{"compound": "BeCaF4", "space_group": "I41/a", "method": "r²SCAN", "CBM effective mass [m₀]": 0.57}